Crystal; Symmetry; System; Theory; Average DOS within approximately ±0.2 eV of the Fermi level [states/eV per atom]
rutile NbO₂; P4₂/mnm; -; optB86b-vdW; 0.499
WTe2; -; sheet; DFT (PBE); 0.166